Calculated properties

6R-CaSi2; DFT-r2SCAN; a: 3.870 Å; c-axis length: 30.33 Å [experimental value: a = 3.88, c = 30.4 Å (C12 (CaSi2 type), hexagonal axes)]
Ag5Zr [P4/mmm], Mg substitutional on Ag (site 3 of 3), 1 out of 20; DFT-r2SCAN; a: 2.980 Å; c-axis length: 12.28 Å; average distance from the impurity site to the 12 nearest atoms: 2.995 Å; change in cell volume per atom: 0.428 %